Crystal; Space group; System; Method; Remark; Result
Mg4P6N12S; I-43m; (110) surface; r2SCAN; may be polar; surface energy σ 2.25 J m⁻²
monoclinic VBO₄; P2/c, No. 13; -; HSE06; -; calculated min. direct gap 4.59 eV
Na2CaCrRe2B9P15; Cm; -; HSE06; -; atomic volume 13.6 Å3/atom
orthorhombic Y₂AlTeSeBr₃Cl₂; Pcc2, No. 27; -; r2SCAN; -; "shear modulus of elasticity 5 GPa; Young modulus 14 GPa"
tetragonal Cu₂TiO₄; I4₁/a, No. 88; -; r2SCAN+U; -; "shear modulus of elasticity 72 GPa; Young modulus 194 GPa"
tetragonal PbCdTe₂; I4̄2d, No. 122; -; r2SCAN; -; "calculated density 5.78 g/cc; formation energy ΔEcp relative to the most competing phases 147 meV atom⁻¹; cohesive energy 2.50 eV per atom"
tetragonal MgBeTe₂; I4̄2d, No. 122; -; HSE06; -; calculated min. direct gap 2.85 eV
orthorhombic Rb₆In₃As₅; Cmce, No. 64; -; r2SCAN+rVV10; -; atomic volume 33.9 Å3/atom